According to DFT-r2SCAN, the S-Be pair (SN–BeB) in BN [#216] (charge 0, atom: S with 3 B at 1.77 Å and 1 Be at 1.85 Å, part of the defect) has a Bader charge of S (ground state) of -1.41 e.